Calculated properties

r²SCAN predicts that Al2W [Cmcm, No. 63] (at 3 GPa) has a maximum first-shell bond length around tungsten of 3.098 Å and a relative change in volume ΔV/V0 of -1.697 %.
r2SCAN+rVV10 predicts that WO2Cl2 [Pmc21] (-2% biaxial strain in the (100) plane) has a maximum first-shell bond length around tungsten of 1.779 Å and an εzz (z normal to the (100) plane) of 0.529 %.
r²SCAN predicts that TaW5 [Cmmm] (at 3 GPa) has a maximum first-shell bond length around tungsten of 2.762 Å and a relative change in volume ΔV/V0 of -0.978 %.
r²SCAN gives WCo [Pmma] (+0.75% biaxial strain in the (001) plane) a maximum first-shell bond length around tungsten of 2.738 Å and an εzz (z normal to the (001) plane) of -0.561 %.
r2SCAN+rVV10 predicts that W2SeS2Te [Cm, No. 8] (+0.5% uniaxial strain along [001]) has a maximum first-shell bond length around tungsten of 2.712 Å and an avg. transverse strain εT of -0.119 %.
r²SCAN gives NiRuW2 [Pmm2, No. 25] a maximum first-shell bond length around tungsten of 2.782 Å.
r²SCAN predicts that WAs2 (tungsten diarsenide) [C2/m, No. 12] (+2% uniaxial strain along [010]) has a maximum first-shell bond length around tungsten of 3.416 Å and an avg. transverse strain εT of -0.448 %.
r²SCAN gives Pt2W [Immm, No. 71] (-1.5% uniaxial strain along [100]) a maximum first-shell bond length around tungsten of 2.797 Å and an avg. transverse strain εT of 0.413 %.